Calculations on AuLa₂LiO₂Te₂ (P4̄m2, no. 115) with PBEsol yield an elastic tensor component C13 of 47.63 GPa, an elastic tensor component C33 of 76.91 GPa, an elastic tensor component C44 of 29.44 GPa, a ν_H of 0.294, an isotropic aggregate V_P of 3.798 km s⁻¹ and a S-wave velocity of the polycrystalline material of 2.053 km s⁻¹.

With PBEsol, we obtain for Li₂NaRbSe₂ (P4mm, no. 99) (on the lattice of RbNaLi2S2) a calculated smallest direct gap of 2.176 eV.

With PET-MAD-S 1.6+D3(BJ) (machine-learned potential), we obtain for Nb₂O₅ (Pmmn, no. 59) a lowest q = 0 optical phonon frequency ν_opt (minus sign if imaginary) of 34.63 cm^-1.

Calculations on CaCu2Sn (R-3m) with PBEsol yield a calculated VBM–CBM gap of 0.00 eV.

With r2SCAN+D3(BJ)-ATM, we obtain for AlGaZn₃S₆ (R3m, no. 160) a heat of formation of -0.98 eV per atom.

Calculations on ScYCa₄S₆ (C2/m, no. 12) (on the lattice of Ca4YScSe6) with r2SCAN yield a lowest q = 0 optical phonon frequency ν_opt (minus sign if imaginary) of 99.98 cm^-1.

Calculations on La₂TeSeH₂ (P6̄m2, no. 187) with r2SCAN yield an electron effective mass of 0.35 m_e.

With GFN1-xTB (tight binding), we obtain for Ga₄P₂AsSb (P4̄m2, no. 115) an arithmetic mean of the Voigt and Reuss shear moduli of 29.22 GPa, a VRH Young's modulus of 75.91 GPa, an elastic tensor component C11 of 105.2 GPa, an elastic tensor component C12 of 35.65 GPa, an elastic tensor component C13 of 48.23 GPa and an elastic tensor component C33 of 92.14 GPa.